At the DFT (r2SCAN) level, MgScAl$_{6}$ (P4/mmm, tetragonal) (-0.5% biaxial strain in the (001) plane) (remark: doubtful: the k-mesh, or the interpolation on it, may be too coarse) shows a lattice constant c of 4.103 Å, a shortest distance from Mg to its first shell of neighbours of 2.883 Å and a longest distance from Mg to its first shell of neighbours of 2.885 Å.
According to GW (G₀W₀@r2SCAN), In$_{2}$Al$_{2}$BP$_{5}$ (Cm, monoclinic) has a calculated band gap of 1.50 eV.
At the hybrid DFT (HSE06) level, Ta$_{3}$Pd$_{2}$PtIn$_{3}$ (P$\bar{6}$2m, hexagonal) shows a volume of 17.7 Å³ per atom.
At the hybrid DFT (HSE06) level, Na₃AuTe₂ (I4₁32) (+3.6% uniaxial strain along [111], other dimensions held) shows a calculated smallest direct gap of 2.862 eV, an energy relative to the unstrained cell of 3.064 meV/atom and a uniaxial stress, positive in tension of 0.963 GPa.